DFT results

AgCuO₂ (P2/m); r2SCAN+U; EFG Vzz (Ag) 9.24 ×10²¹ V/m²; EFG asymmetry (Ag) 0.50; EFG Vzz (Cu) -3.13 ×10²¹ V/m²; EFG asymmetry (Cu) 0.72; size of the Cu NMR quadrupolar coupling CQ 16.6 MHz; highest zero-field quadrupole resonance frequency of the Cu nuclei 9.01 MHz
GdHTe (P-6m2); DFT-r2SCAN; electron band mass 2.20 m_e
K₂PdPo₂ (Immm); r2SCAN+rVV10; electron DOS effective mass 1.5 m_e; conduction band effective density of states Nc at room temperature 4.5e+19 cm^-3; energy separation to the next conduction band 2.79 eV; mh* 0.40 m_e; density of states effective mass of holes 1.8 m_e; effective density of states for holes at room temperature 5.9e+19 cm^-3
CaPt₆Ga₁₂ (R-3m); DFT-r2SCAN; Drude plasma frequency 2.17 eV; root-mean-square Fermi velocity 4.45 ×10⁵ m/s; ρ0λ product 50.8 ×10⁻¹⁶ Ω m²; ħω_p,min 2.13 eV; maximum plasma energy ħω_p 2.19 eV; ρλ product along the best axis 50.3 ×10⁻¹⁶ Ω m²
ZnAuO2 (R-3m); DFT-r2SCAN; zinc 3d density of states at the Fermi energy per eV per zinc atom 0.26; gold 5d density of states at the Fermi energy per eV per gold atom 0.61; oxygen 2p density of states at the Fermi energy per eV per oxygen atom 0.77
Mg₆Zn₆In (Immm); DFT-r2SCAN; hyperbolic bandwidth 0.00 eV; average interband contribution to Im(ε) in the 800–2500 nm range 76
Sr₅Au₃ (I4/mcm); DFT-r2SCAN; ΔEf -0.64 eV/atom
Ba₃SrBiO₆ (R-3); DFT-r2SCAN; shear modulus G 36.6 GPa; elastic modulus 95.0 GPa; Poisson's ratio 0.30; D_calc 6.56 g/cm³; bulk modulus 77.4 GPa; Ranganathan–Ostoja-Starzewski anisotropy index 0.37
C₁₄H₁₄Cl₂N₂O₄Pt (C2/c); r2SCAN+rVV10; occupation n_2p per N atom 3.5; N 2p-band center vs. VBM (occupied states) -6.00 eV; occupation n_1s per H atom 0.7; H 1s-band center vs. VBM (occupied states) -6.00 eV; occupation n_5d per Pt atom 8.5; Pt 5d-band center vs. VBM (occupied states) -1.35 eV
C20H6F10N2 (P-1); r2SCAN+rVV10 shifted to the HSE06 gap; calculated absorption edge offset above Eg 0.11 eV; direct optical absorption onset E_onset at 10 μm⁻¹ 2.64 eV; α_direct at λ = 589 nm 0.00 per μm; η_max of an ideal 0.5 μm thick solar cell (direct transitions only) 9.4 %
CuNiRhS₄ (Imma); DFT-r2SCAN; size of the Ni NMR quadrupolar coupling CQ 10.3 MHz; highest zero-field quadrupole resonance frequency of the Ni nuclei 5.25 MHz; EFG Vzz (Rh) -3.90 ×10²¹ V/m²; EFG asymmetry (Rh) 0.50
Ca6AgIn5 (P2/m); DFT-r2SCAN; Ca–Ag nearest-neighbor distance 3.25 Å; Ca–In nearest-neighbor distance 3.27 Å
Cs₂BaCdI₆ (Fm-3m); r2SCAN+rVV10; V/N 49.0 Å3/atom
EuY₃(PO₄)₄ (Cm); DFT-r2SCAN; energy above the convex hull 3 meV/atom; atomisation energy per atom 6.28 eV/atom; D_calc 4.56 g/cm³
PbGa₄S₇ (Pc); DFT-r2SCAN; occupation n_3p per S atom 4.6; S 3p-band center vs. VBM (occupied states) -2.09 eV
CsAgFeF₆ (Pnma); r2SCAN+U; mean Bader atomic volume of cesium 36.3 Å3; mean Bader atomic volume of silver 14.8 Å3; mean Bader atomic volume of iron 7.2 Å3; mean Bader atomic volume of fluorine 14.8 Å3
NiAuS₂ (R-3m); DFT-r2SCAN; Drude plasma frequency 2.37 eV; root-mean-square Fermi velocity 3.06 ×10⁵ m/s; ρ0λ product 32.0 ×10⁻¹⁶ Ω m²; ħω_p,min 1.03 eV; maximum plasma energy ħω_p 2.81 eV; ρλ product along the best axis 23.4 ×10⁻¹⁶ Ω m²
Au₃InGaSn (P2₁/m); DFT-r2SCAN; real part of the relative permittivity at 633 nm -28; imaginary part of the dielectric function at 633 nm 23
La8NiSn2 (C2/m); DFT-r2SCAN; EFG Vzz (Ni) 10.5 ×10²¹ V/m²; EFG asymmetry (Ni) 0.32; size of the Ni NMR quadrupolar coupling CQ 41.0 MHz; highest zero-field quadrupole resonance frequency of the Ni nuclei 20.8 MHz; EFG Vzz (Sn) -5.29 ×10²¹ V/m²; EFG asymmetry (Sn) 0.62
K₅HCl₄ (Immm); r2SCAN+rVV10; energy above the convex hull 11 meV/atom; atomisation energy per atom 3.10 eV/atom; D_calc 1.93 g/cm³
RbAl(SO₄)₂ (C2/m); DFT-r2SCAN; mean atoms-in-molecules (AIM) charge on Rb 0.92 e; mean atoms-in-molecules (AIM) charge on Al 2.63 e; mean atoms-in-molecules (AIM) charge on S 4.14 e; mean atoms-in-molecules (AIM) charge on O -1.48 e
CuV6O15 (P1); r2SCAN+U; hole mass 3° off the a-axis 18 m_e
LaNi₄Ge₂ (R-3m); DFT-r2SCAN; size of the Ge NMR quadrupolar coupling CQ 14.7 MHz; highest zero-field quadrupole resonance frequency of the Ge nuclei 2.45 MHz
K₂PdAs₂ (Cmcm); r2SCAN+rVV10; C44 18.9 GPa; C55 9.2 GPa; C66 17.8 GPa